With r²SCAN, we obtain for C on Si's site near the interface of nitrided SiO2 on the polar faces of 4H-SiC (0.7 Å deep on the 4H-SiC side of interface 1, nitrided SiO$_{2}$/Si-face 4H-SiC(0001)) (remark: one site in one model; a metastable level in HSE06; the same calculation in HSE06 missed its lab check) a 0/-1 trap level above the valence band edge of 4H-SiC of 2.46 eV.